DFT results

amorphous InGaZnO4 (a-InGaZnO4), O atom (neighbours Zn at 1.85 Å (which has 3 O), Ga at 1.92 Å (4 O), Zn at 2.14 Å (4 O), In at 2.41 Å (6 O); 1.92 Å from the defect) at an O vacancy (charge +2; the missing O was bonded to 1 Ga and 2 Zn; nearest metals Zn at 2.0 Å, Zn at 2.0 Å, Ga at 2.6 Å, Ga at 2.9 Å and In at 3.7 Å)
functional: HSE06 ΔSCF on r2SCAN geometries
remark: not checked against measurements; a learned potential made the glass; includes a lasting rearrangement of the glass; without the cell's charged background, about 0.2 eV higher per unit of positive charge
O 1s core-level binding energy shift relative to the O average in the defect-free film: 0.23 eV